First-principles data

According to revTPSS, a neutral v(Pt) center (4-fold site) in Ba2Ge4PdPt3 [#115] (30-atom supercell, referenced to the pure elements) (remark: doubtful: it includes the strain energy of another functional's geometry) has a formation energy of 1.6 eV. According to DFT-PBEsol, a neutral Cu(S) center in copper disulfide (CuS2) [#205] (S-rich case, periodic cell with 24 atoms) has a formation energy of 1.9 eV. According to rVV10, a neutral v(Se) center (site 2 of 2) in Ga6SSe2Te3 [#8] (36-atom supercell, referenced to the pure elements) has a formation energy of 2.7 eV. According to DFT-PBEsol, a neutral Va(N) center (next to 6 Zr) in HfN5V2Zr2 [#166] (40-atom supercell, referenced to the pure elements) (remark: doubtful) has a formation energy of 3.3 eV. According to DFT (r2SCAN), a neutral v(Sn) center in AgCuNiSn [#11] (32-atom supercell, referenced to the pure elements) (remark: doubtful) has a formation energy of 1.0 eV. At the DFT-PBEsol level, a neutral v(W) center (next to 4 Ta and 4 W) in Ta4W3 [#139] (W-rich case, periodic cell with 35 atoms) shows a formation energy of 3.9 eV. At the DFT-PBEsol level, a neutral v(Pb) center (site 1 of 4) in Pb7S2Se5 [#12] (42-atom supercell, referenced to the pure elements) shows a formation energy of 2.1 eV. According to GAM, a neutral v(Mg) center (site 2 of 2) in Mg4O8SiSn [#156] (42-atom supercell, referenced to the pure elements) has a formation energy of 9.0 eV. According to AM05, a neutral P vacancy (site 3 of 4) in InAl6P7 [I-4m2] (28-atom cell, from the pure elements) (remark: doubtful: it includes the strain energy of another functional's geometry) has a formation energy of 4.0 eV. According to PET-OMat-S (machine-learned potential), a neutral Pd(Sc) center (12-fold site) in AuPd2Sc5 [#140] (32-atom supercell, referenced to the pure elements) has a formation energy of -0.4 eV. At the hybrid DFT (HSE06) level, a neutral v(Mo) center in MoPt2 [#63] (Pt-rich case, periodic cell with 36 atoms) (remark: doubtful: it includes the strain energy of another functional's geometry) shows a formation energy of 2.2 eV. At the OFR2 level, a neutral v(Pt) center (site 3 of 5) in In3Pt12Rh [#123] (32-atom supercell, referenced to the pure elements) (remark: doubtful: it includes the strain energy of another functional's geometry) shows a formation energy of 1.1 eV.